At the r²SCAN+rVV10 level, F-43m SiC(110) on F-43m InAs(110), fit 2 shows a W_sep of 1.70 J m-2, a shortest distance across the interface of 2.03 Å and an interfacial dipole shift of 0.430 eV.
At the r²SCAN+rVV10 level, F-43m BeSe(110) on P-4m2 HgCdTe2(112) [zincblende (110)] shows a W_sep of 0.211 J m-2, a shortest distance across the interface of 2.54 Å and an interfacial dipole shift of 0.366 eV.
At the r²SCAN+rVV10 level, I-42m Cu2CdSiTe4(103) on P63/mmc WS2(0001) shows a W_sep of 0.233 J m-2, a shortest distance across the interface of 2.30 Å and an interfacial dipole shift of 0.271 eV.
At the r²SCAN+rVV10 level, the cubic ScPt₃(111)/hexagonal WC(112̄0) interface shows a W_sep of 4.83 J m-2, a shortest distance across the interface of 2.20 Å and a contact potential difference (CPD) of 0.0347 eV.
According to r²SCAN+rVV10, the rhombohedral RbNdO₂(0001)/tetragonal SnO₂(100) interface has a W_sep of 0.540 J m-2, a shortest distance across the interface of 2.96 Å and an interfacial dipole shift of -3.95 eV.
According to r²SCAN+rVV10, the cubic PtAl(100)/hexagonal VP(101̄0) interface has a W_sep of 2.14 J m-2, a shortest distance across the interface of 2.28 Å and a contact potential difference (CPD) of -0.308 eV.
At the r²SCAN+rVV10 level, F-43m ZnTe(110) on P42/nmc ZrO2(001), fit 2 shows a W_sep of 0.323 J m-2, a shortest distance across the interface of 2.00 Å and an interfacial dipole shift of 0.0488 eV.
According to r²SCAN+rVV10, the orthorhombic TiSi(001)/monoclinic Ba₂Bi₂O₅(100) interface (remark: this method failed a lab check: work of separation) has a W_sep of 1.38 J m-2.
According to r²SCAN+rVV10, I4/mmm MoSi2(101) on P6/mmm YCo5(11-21) has a W_sep of 3.92 J m-2, a shortest distance across the interface of 2.24 Å and a contact potential difference (CPD) of 1.05 eV.
According to r²SCAN+rVV10, the hexagonal VB₂(101̄1)/orthorhombic NiSi(001) interface has a W_sep of 2.90 J m-2, a shortest distance across the interface of 2.04 Å and a contact potential difference (CPD) of 0.109 eV.
According to r²SCAN+rVV10, the cubic NbN(100)/cubic RbAu(110) interface (remark: this method failed a lab check: work of separation) has a W_sep of 0.762 J m-2.
At the r²SCAN+rVV10 level, the MAX-phase Ti₂AlN(0001)/monoclinic Sb₂AsS₂(201̄) interface (remark: this method failed a lab check: work of separation) shows a W_sep of 3.33 J m-2.
According to r²SCAN+rVV10, the tetragonal Nb₅Se₄(100)/cubic CoSi(110) interface has a W_sep of 1.09 J m-2, a shortest distance across the interface of 2.35 Å and a contact potential difference (CPD) of -1.04 eV.
At the r²SCAN+rVV10 level, the α-Nd₂S₃(101)/cubic GaAs(110) interface shows a W_sep of 0.586 J m-2, a shortest distance across the interface of 2.40 Å and an interfacial dipole shift of -0.739 eV.
According to r²SCAN+rVV10, the L12 CuAu₃(100)/monoclinic Al₂O₃(100) interface (remark: this method failed a lab check: work of separation) has a W_sep of 0.659 J m-2.
At the r²SCAN+rVV10 level, the tetragonal Th₂N₂Te(103)/cubic GeTe(110) interface shows a W_sep of 0.699 J m-2, a shortest distance across the interface of 1.95 Å and an interfacial dipole shift of -0.815 eV.